With r2SCAN, we obtain for an O atom (bonded to 3 Ga; 2.67 Å from the defect) at an O vacancy holding one H (charge -1; as H on metal; the missing O was bonded to 3 Ga; nearest metals Ga at 2.1 Å, Ga at 2.2 Å, Ga at 2.3 Å, Ga at 3.1 Å and Ga at 3.7 Å) in amorphous ternary oxide containing indium and gallium in a mole ratio of 1 to 5 (remark: such values missed their lab check; a learned potential made the glass; metals trap two of the electrons, and in HSE06 such forms are almost never as stable as charge +1; includes a lasting rearrangement of the glass) a ¹⁷O C_Q of 4.89 MHz and a quadrupole asymmetry parameter η of 0.46.
Calculations on the reaction EtCpH* → (EtCp)* + H* on Si-terminated NiSi2(111) (EtCpH: 1-ethylcyclopentadiene) with rev-vdW-DF2 yield a transition-state C–H bond length for the bond being broken of 1.50 Å, a magnitude of the imaginary vibrational wavenumber at the saddle point, slab kept rigid of 971 cm^-1, a net QTAIM charge on the adsorbate in the transition state of -0.54 e and a change in forward activation energy on including zero-point energy of -0.19 eV.
Calculations on the reaction Hf* + 4 F* + 3 Zn(C2H5)2(g) → Hf vacancy + HfF(C2H5)3(g) + 3 ZnF(C2H5)(g) at a top Hf atom (originally bonded to 6 F) on amorphous HfF4 (1.39 nm² cell) with RPBE//r2SCAN+rVV10 (remark: r2SCAN+rVV10 missed its lab check on which materials etch; one site of one small amorphous model) yield an overall energy of reaction per atom etched of 4.34 eV.
With ωB97X-D3(BJ), we obtain for gaseous RhCl2Br⁻ (quartet, anion of: bromodichlororhodium) (remark: a ground state's spin is unsure) a Hirshfeld charge of the rhodium atom of 0.34 e, a Hirshfeld atomic charge of each Cl of -0.45 e, a Hirshfeld charge of the bromine atom of -0.44 e, a Rh Hirshfeld spin population of 2.40, a Hirshfeld spin on each Cl of 0.20 and a Br Hirshfeld spin population of 0.21.
With one-shot HSE06 on r2SCAN+rVV10 orbitals and geometries, we obtain for a t-HfO2 (101) slab in vacuum (P42/nmc, 6 cation layers) (hkl for a 3.6 × 3.6 × 5.2 Å cell, adsorbate-free, 2 Hf → La substitution + 1 O vacancy per 45 Å² cell, La in cation layer 2 (surface = 1)) (remark: not checked against measurements; the doped film is only metastable) an energy of solution of lanthanum from hexagonal La2O3, forming monoclinic HfO2 of -0.444 eV per La.
With r2SCAN+rVV10, we obtain for a C atom (in C6H18N3Sn; bonded to 3 H and N; one of 6 alike) of reacted Sn(NMe2)4 (split into C6H18N3Sn (on Si) and C2H6N (on Si)) on bare Si(100) in the p(2×2) buckled-dimer reconstruction (at a coverage of 0.85/nm²) (remark: other products may be lower) a shortest C–H bond of 1.09 Å, a longest C–H bond length of 1.10 Å, a carbon–nitrogen bond length of 1.48 Å and a vertical offset Δz from the highest non-H atom of the pre-adsorption surface of 1.4 Å.
Calculations on the Mn(CO) + I channel of gas-phase MnI(CO) dissociation with PBE0-D3(BJ)//ωB97X-D3(BJ) (remark: not checked against measurements; a ligand is only loosely held, with no true bond) yield an energy required to break the bond at T = 0 K of 3.26 eV.
With RPBE ΔSCF on r2SCAN+rVV10 geometries, we obtain for a surface Ni atom (bonded to H, 6 Al and 3 Ni, and to As of the adsorbate; level with the adsorbate-free surface's top heavy atom; one of 2 alike) beside reacted AsH3 (split into AsH (on Al and Ni) and 2 × H (on Ni)) on clean NiAl(110) surface (at a coverage of 1.08/nm²) (remark: its lab check passed, but had no case like this; other products may be lower) a Ni 2p3/2 core-level binding energy relative to EF (calibrated against one experimental peak) of 852.89 eV and a Ni 2p3/2 CLS relative to the substrate component of 0.01 eV.
With r2SCAN, we obtain for interstitial Ru in amorphous AlN (defect charge 0, ensemble average over cells) (remark: not checked against measurements; a learned potential made the glass; charge or spin leaves the guest in some cells) an energy barrier to migrate 10 Å from the most stable site of 3.44 eV.
Calculations on CHCHCCHCHO adsorbed on the Ru(0001) surface with r2SCAN+rVV10//rev-vdW-DF2 (remark: the same calculation in rev-vdW-DF2 missed its lab check) yield a formation energy referenced to gas-phase CH4, H2O and H2 of 4.61 eV.
Calculations on the Cl dopant at the O site of amorphous In-Zn-O with cation ratio In:Zn = 2:1 (replacing O that was bonded to In at 2.05, 2.10, 2.20 and 2.34 Å, Fermi energy at the conduction band edge, with respect to ½Cl2 and ½O2) with HSE06 (remark: a learned potential made the glass; not checked against measurements; one site in one model; includes a lasting rearrangement of the glass) yield an energy required to form the defect in charge state +1 of 0.89 eV and an energy required to form the defect in charge state -1 of 4.10 eV.
With r2SCAN+rVV10, we obtain for the reaction SiCl2(g) → SiCl2* (addition to dangling bonds; the Si atom bridges the two sites) at two neighbouring top atoms (bare Si and bare Si) on otherwise hydrogen-covered 4H-SiC(0001) (lateral cell area of 0.98 nm²) (remark: its electronic state is in doubt) a ZPE correction to the reaction energy, separated reactants → product of 0.06 eV.
Calculations on an isolated neutral N–Al atom pair (lowest-energy electronic state found) with scalar-relativistic r2SCAN yield an energy gap between the two lowest electronic configurations found at 0.07 Å of 0.29 eV, an energy gap between the two lowest electronic configurations found at 0.1 Å of 0.72 eV, an energy gap between the two lowest electronic configurations found at 0.125 Å of 0.22 eV, an energy gap between the two lowest electronic configurations found at 1.1 Å of 0.96 eV, an energy gap between the two lowest electronic configurations found at 1.2 Å of 0.74 eV and an energy gap between the two lowest electronic configurations found at 1.3 Å of 0.72 eV.
With HISS, we obtain for F on O's site in amorphous In-Zn oxide (In:Zn = 1:5) (at an O site originally bonded to Zn at 2.02 Å, Zn at 2.04 Å, Zn at 2.05 Å, In at 2.30 Å) (remark: a learned potential made the glass; not checked against measurements; one site in one model) a V_O filling energy per ½F2 (charge 0 vacant, +1 occupied, εF at the CBM, negative if energy is released) of -4.87 eV and a V_O filling energy per ½F2 (charge +2 vacant, +1 occupied, εF at the CBM, negative if energy is released) of -5.20 eV.
With scalar-relativistic LDA, we obtain for an isolated neutral Zn–Hg atom pair (ΔE = E_pair − ΣE_atom, lowest electronic state identified) (remark: not checked against measurements) an E_int at R = 2.4 Å of 0.040 eV, an E_int at R = 2.6 Å of -0.174 eV and an E_int at R = 2.8 Å of -0.233 eV.
With r2SCAN+rVV10, we obtain for a surface Ir atom (bonded to 9 Ir, and to Mo of the adsorbate; level with the adsorbate-free surface's top heavy atom; one of 2 alike) beside reacted Mo(CO)6 (split into C4MoO4 (on Ir) and 2 × CO (on Ir)) on bare Ir(111) (coverage 0.98 per nm²) (remark: other products may be lower) a smallest bonded Ir–Ir distance of 2.68 Å, a longest Ir–Ir bond length of 2.75 Å and an iridium–molybdenum bond distance to the adsorbate of 2.85 Å.